BLYP predicts that Ag₃Al in #187 has a density of states within about 0.2 eV of the Fermi level of 0.199 states/eV per atom.

HSE12s+SOC predicts that a (100) film of SrScP (about 10 Å thick (on the ordered crystal's own axes)) has a density of states within about 0.2 eV of the Fermi level of 0.544 states/eV per atom.

r2SCAN predicts that a (101̄0)-oriented Zr₃FeAl₃Si₂ surface in #189 (17.1 Å thick film) has a density of states within about 0.2 eV of the Fermi level of 0.475 states/eV per atom.

HSE06 gives a (101̄0)-oriented YSc₃Ni₄ surface in #166 (6.4 Å thick film) a density of states within about 0.2 eV of the Fermi level of 0.607 states/eV per atom.

PBEsol gives Au₂Cu₂Sn₃Bi in #156 a density of states within about 0.2 eV of the Fermi level of 0.402 states/eV per atom, a shear modulus (Hill average) of 28.26 GPa, a Young's modulus (Hill average) of 76.66 GPa, an elastic constant C11 of 116.0 GPa, an elastic constant C12 of 79.88 GPa and an elastic constant C13 of 62.67 GPa.

LDA gives a thin (112̄0)-oriented layer of SrPdSb (about 9 Å thick, orientation given in the ordered crystal's axes, with bismuth in place of the outermost antimony) (remark: doubtful) a density of states within about 0.2 eV of the Fermi level of 0.695 states/eV per atom.

r2SCAN predicts that the (10-10) surface of ZrNbAlC in P-3m1 (8.3 Å film) has a density of states within about 0.2 eV of the Fermi level of 0.544 states/eV per atom.

LDA predicts that TiRh₂Al₃ in #123 has a density of states within about 0.2 eV of the Fermi level of 0.418 states/eV per atom.

vdW-DF predicts that a 2D sheet of TiMnSe₄ in #12 (1 monolayer) has a density of states within about 0.2 eV of the Fermi level of 0.368 states/eV per atom, a spin polarisation near the Fermi level of 7.99 % and a largest spin moment on one atom of 2.906 μB.

rVV10 predicts that a (100)-oriented HfTaNb surface in #107 (8.4 Å thick film) has a density of states within about 0.2 eV of the Fermi level of 1.321 states/eV per atom.

HSE12s predicts that Zr2O in P42/mnm has a density of states within about 0.2 eV of the Fermi level of 0.398 states/eV per atom.

PBEsol gives a (0001)-oriented Au₂Ga₂Sn surface in #194 (12.8 Å thick film) (remark: doubtful) a density of states within about 0.2 eV of the Fermi level of 0.424 states/eV per atom.